PBEsol run on ZrO2 in the tetragonal P42/nmc phase with 12.5% gadolinium and 12.5% niobium substitution on the cation sublattice, no applied stress, one SQS realization with cell contents Zr24Gd4Nb4O64 (remark: not checked against measurements) finished: pseudocubic lattice parameter, shortest axis = 5.109 Å, intermediate axis length of the pseudocubic unit cell = 5.125 Å, longest pseudocubic lattice constant = 5.188 Å
ωB97M-V//ωB97X-D3(BJ) run on gas-phase elimination of an atomic bromine anion from TaClBr4⁻ to leave TaClBr3 (remark: not checked against measurements) finished: dissociation energy D_0 = 2.39 eV
HSE06 on r²SCAN geometries run on amorphous InGaZnO_x (In/Ga/Zn molar ratio 3/1/1), In atom (bonded to 6 O; 3.89 Å from the defect) at interstitial H (charge +1; as a hydroxyl; nearest metals In at 2.6 Å, In at 2.6 Å, In at 3.0 Å, Ga at 3.2 Å and In at 3.8 Å) (remark: such values missed their lab check, which had only other elements; a learned potential made the glass) finished: ¹¹⁵In NMR quadrupolar coupling parameter C_Q = -253 MHz
r²SCAN+rVV10 run on 1T-HfS2 monolayer, free-standing, with one top-side S point vacancy and one Fe atom (remark: not checked against measurements; assumes that the spin changes freely) finished: energy barrier for penetration through the sheet from above, measured from the landing site = 1.51 eV, ΔE‡ for upward passage through the sheet, relative to the landing site on the lower face = 1.70 eV